DFT results

1. GeSiO4 [C2, no. 5], uniaxial strain ∥ [001]: +4.5%, transverse dimensions constant: DFT (r2SCAN) (remark: doubtful) direction-averaged hole mass mh (harmonic mean) 3.786 m₀
2. MoW3Te8 [Pmm2, no. 25]: DFT-PBE (remark: doubtful) direction-averaged hole mass mh (harmonic mean) 0.538 m₀
3. GaInSc2N4 [Pmm2, no. 25], -0.5% biaxial strain parallel to (001): DFT-PBE (remark: doubtful) direction-averaged hole mass mh (harmonic mean) 0.610 m₀
4. Ge5Si [Imm2, no. 44], -0.75% biaxial strain parallel to (001): DFT-PBEsol (remark: doubtful: the gap is so narrow that the bands may be inverted) direction-averaged hole mass mh (harmonic mean) 0.067 m₀
5. PtSe2, sheet, -2.4% uniaxial strain in its plane, at right angles to a shortest lattice vector: DFT-PBEsol direction-averaged hole mass mh (harmonic mean) 1.620 m₀, total energy per atom referenced to zero strain 4.928 meV/atom, 2D uniaxial stress σ (positive in tension) -1.637 N/m
6. PdBeF6 [R-3, no. 148], -1.2% biaxial strain parallel to (0001): revPBE direction-averaged hole mass mh (harmonic mean) 3.223 m₀
7. Al5In2AsSb4P2 [Cm, no. 8], uniaxial strain ∥ [100]: +1%: DFT-PBEsol direction-averaged hole mass mh (harmonic mean) 0.265 m₀, total energy per atom referenced to zero strain 0.486 meV/atom, axial stress under uniaxial loading (tensile positive) 0.588 GPa
8. Rb2S3 [Cmc21], +1% biaxial strain in the (100) plane: GLLB-SC direction-averaged hole mass mh (harmonic mean) 4.668 m₀
9. In3GaP4 [R3m], -2.4% biaxial strain in the (0001) plane, other dimensions held: DFT-PBEsol direction-averaged hole mass mh (harmonic mean) 0.163 m₀, total energy per atom referenced to zero strain 15.31 meV/atom, average in-plane stress (tensile positive) -4.423 GPa
10. Ga2AlInO6 [R3, no. 146], uniaxial strain ∥ [1-100]: +3%: DFT-PBE (remark: doubtful) direction-averaged hole mass mh (harmonic mean) 2.109 m₀
11. Bi2SeTe2, ultrathin sheet: DFT-PBEsol direction-averaged hole mass mh (harmonic mean) 0.322 m₀
12. BiBaO2Cl [Cmcm, no. 63]: r²SCAN+D4 direction-averaged hole mass mh (harmonic mean) 2.699 m₀
13. AlGaInN3 [Cmc21, no. 36]: PW91 (remark: doubtful) direction-averaged hole mass mh (harmonic mean) 0.545 m₀
14. BiK2CPO7 [P21/m, no. 11]: DFT-PBEsol (remark: doubtful) direction-averaged hole mass mh (harmonic mean) 1.492 m₀
15. AlY3O6 [R3, no. 146]: DFT-PBE (remark: doubtful) direction-averaged hole mass mh (harmonic mean) 2.232 m₀
16. Sb2O2ClBr, ultrathin sheet, εyy = +4.8%, other strain components zero, y in-plane and ⊥ shortest lattice vector: DFT (LDA) direction-averaged hole mass mh (harmonic mean) 0.871 m₀
17. SnSiO4 [P2, no. 3]: DFT (r2SCAN) (remark: doubtful) direction-averaged hole mass mh (harmonic mean) 5.109 m₀
18. PtZrSe4 [P2/m, no. 10]: optB88-vdW (remark: doubtful: the gap is so narrow that the bands may be inverted) direction-averaged hole mass mh (harmonic mean) 0.334 m₀
19. Sn2SrPbO6 [P4/mmm, no. 123]: DFT (r2SCAN) (remark: doubtful) direction-averaged hole mass mh (harmonic mean) 1.339 m₀
20. Mg3H4O5 [P-3m1, no. 164], uniaxial strain ∥ [1-100]: +2%, transverse dimensions constant: PBEsol+D3 direction-averaged hole mass mh (harmonic mean) 1.284 m₀
21. Ga4ZnMgO8 [F-43m, no. 216]: DFT (r2SCAN) direction-averaged hole mass mh (harmonic mean) 2.427 m₀
22. BaSrF2Cl2 [R-3m]: vdW-DF-C09 (remark: doubtful) direction-averaged hole mass mh (harmonic mean) 3.711 m₀
23. GaCu2ScO4 [P-3m1, no. 164]: mBJ (remark: doubtful) direction-averaged hole mass mh (harmonic mean) 3.166 m₀
24. AgCuB2H8 [P3m1, no. 156]: DFT-PBEsol (remark: doubtful) direction-averaged hole mass mh (harmonic mean) 0.834 m₀